Task: estimate the r²SCAN with a full core hole result for an O atom (neighbours Ga at 1.87 Å (which has 4 O), Zn at 1.93 Å (4 O), Zn at 2.00 Å (5 O), In at 2.38 Å (5 O)) in amorphous 2:3:1 indium-gallium-zinc oxide (melt-quench model no. 4, without defects, 1 eV smearing, energy calibration from the experimental ZnO peak position) (remark: not checked against measurements; a learned potential made the glass).
Answer: peak cross-section of the O K-edge absorption (1st of 3 peaks) 1.23 Mb, peak cross-section of the O K-edge absorption (2nd of 3 peaks) 0.41 Mb and peak cross-section of the O K-edge absorption (3rd of 3 peaks) 0.43 Mb